AgGa$_{5}$S$_{8}$ [P$\bar{4}$, tetragonal] was studied in r²SCAN+rVV10, where its rigidity modulus equals 27 GPa and its E-modulus equals 68 GPa.
Within r²SCAN, the (021) surface of ZrGe2 [Cmcm] (remark: on (021), nearest to Ge) is found to have a H$_{2}$ dissociated-state energy with the fragments next to each other (r2SCAN meta-GGA) of -0.21 eV.
Within r²SCAN, FrScTe$_{2}$ (110) [C2/c, monoclinic] is found to have a surface formation energy of 0.3 J m⁻².
The (4-3-11) surface of Be12BC7 [R-3] was studied in r²SCAN, where its surface formation energy equals 0.9 J m⁻².
Within HSE06+D3, CsGaAlAsTe2 [P2221] is found to have a calculated energy band gap of 1.7 eV.
Within r²SCAN+rVV10, Ca5YWO7F5 [P1] is found to have a bulk modulus B of 110 GPa.
Within r²SCAN+rVV10, monoclinic As2Se3 [P21/c] is found to have a net magnetization of 0.0 Bohr magnetons per atom.
Ti4Au2C2N [P-3m1] was studied in r²SCAN, where its net magnetization equals 0.0 Bohr magnetons per atom.
HfW$_{2}$B$_{3}$ [Pnma, orthorhombic] was studied in r²SCAN, where its net magnetization equals 0.0 Bohr magnetons per atom.
HfZnGa2 [P4/mmm] was studied in r²SCAN, where its rigidity modulus equals 72 GPa and its E-modulus equals 178 GPa.
Within GGA-PBEsol, Eu$_{2}$RuH$_{6}$ [Fm$\bar{3}$m, cubic] is found to have a f → unoccupied band transition energy within Hubbard-I of 1.3 eV.
Within r²SCAN, CsBa$_{2}$Sr$_{4}$Ca$_{2}$H$_{5}$S$_{6}$ [I4/mmm, tetragonal] is found to have a theoretical density of 3.53 g/cm^3 and an E$_{coh}$ of 3.94 eV/atom.